Simulation summary

We ran r2SCAN on Sc8NSe3S3 (space group R-3m) and found that its hyperbolic spectral bandwidth Δ(ħω) is 0.00 eV and its mean imaginary dielectric constant ε₂ due to interband transitions at wavelengths of 800 to 2500 nm is 33.